yttrium pentaphosphide (No. 11) by r2SCAN+rVV10 → atomic volume 20.2 Å³ per atom
skutterudite LaFe<sub>4</sub>As<sub>12</sub> by r²SCAN → incompressibility 123 GPa
LuSnSbO<sub>6</sub> (No. 149) by DD-RSH-CAM with spin-orbit coupling → calculated bandgap 3.81 eV
V<sub>5</sub>GaC<sub>2</sub> (No. 38) by r²SCAN → volumetric mass density 6.13 g cm⁻³, decomposition energy (negative if stable) 90 meV atom⁻¹, energy of cohesion 5.62 eV per atom, DOS(E<sub>F</sub>) 0.61 per eV per atom